According to DFT (r2SCAN), a Co_i (q = 0) center in tricobalt tetrasulfide (space group I4_1/amd) (28-atom cell, Co-rich) (remark: doubtful: it includes the strain energy of another functional's geometry) has a defect formation energy of 1.06 eV.

According to BLYP, a Te_Se (q = 0) center in a sheet of Zr2S2SeTe (36-atom cell, from the pure elements) (remark: doubtful: it includes the strain energy of another functional's geometry) has a defect formation energy of 0.90 eV.

At the PET-OMat-S (machine-learned potential) level, a V_S (q = 0) center (next to 3 Ta) in TaMoS4 (space group P-6m2) (24-atom cell, from the pure elements) (remark: doubtful: it includes the strain energy of another functional's geometry) shows a defect formation energy of 2.58 eV.

According to DFT-PBEsol, a V_Be (q = 0) center (site 4 of 5) in Be5O4S (space group R3m) (40-atom cell, from the pure elements) has a defect formation energy of 3.02 eV.

At the DFT-PBE level, a neutral Sc-on-In antisite (site 2 of 2) in YSc3In2N6 (space group Pmm2) (24-atom cell, from the pure elements) (remark: doubtful: it includes the strain energy of another functional's geometry) shows a defect formation energy of -4.86 eV.

At the PBE+D3 level, a neutral C-on-Ge antisite (site 1 of 2) in Ge2Si3C5 (space group P3m1) (40-atom cell, from the pure elements) (remark: doubtful: it includes the strain energy of another functional's geometry) shows a defect formation energy of 2.11 eV.

At the r2SCAN+rVV10 level, a H_i (q = 0) center in NiAl2 (space group P-3m1) (27-atom cell, Ni-rich) (remark: doubtful: it includes the strain energy of another functional's geometry) shows a defect formation energy of 0.27 eV.

According to DFT-PBEsol, a V_Fe (q = 0) center in γ-sodium ferrite (32-atom cell, from the pure elements) has a defect formation energy of 4.42 eV.

At the DFT (LDA) level, a V_Se (q = 0) center in germanium diselenide (space group I-42d) (24-atom cell, Ge-rich) (remark: doubtful: it relaxed to a cell whose proportions differ from the given one's by over 8%) shows a defect formation energy of 1.02 eV.

At the DFT (LDA) level, a V_Cl (q = 0) center in thallium(I) chloride (space group Fm-3m) (32-atom cell, Cl-rich) (remark: doubtful: it includes the strain energy of another functional's geometry) shows a defect formation energy of 3.54 eV.

According to SevenNet-0 (machine-learned potential), a Cr_Cu (q = 0) center in copper chromium disulfide (space group R3m) (28-atom cell, from the pure elements) has a defect formation energy of 0.21 eV.

According to DFT-PBEsol, a V_Ag (q = 0) center (4-fold site) in LiAg3O2 (space group Ibam) (24-atom cell, from the pure elements) has a defect formation energy of 1.09 eV.